When Pb2SeSO6 (Pm) is calculated with SevenNet-l3i5 (machine-learned potential), the highest phonon frequency at q = 0 for the cell used in the calculation is 878.5 1/cm and the PbSO3–PbSeO3 mixing energy (P21/m endmembers as reference) is 1.511 meV per atom.
When an ultrathin sheet of zirconium monobromide (ZrBr) (R-3m) (1L) is calculated with PBE+D3(BJ), the E_form is -1.1 eV atom⁻¹.